DFT results

Within LDA, ZnSnS₂ (#160) is found to have an average electron effective mass of 0.41 m₀. Within PBE+D3, Al₂GaInSb₄ (#160) is found to have a formation enthalpy of -0.1 eV atom⁻¹. CdPbSSe (#160) was studied in GGA-PBE (remark: doubtful), where its ε_∞ (isotropic average) equals 8.516 and its static refractive index n(0) averaged over directions equals 2.918. Within GGA-PBEsol, Li₂BaSe₂ (#139) (remark: doubtful) is found to have an average electron effective mass of 0.46 m₀.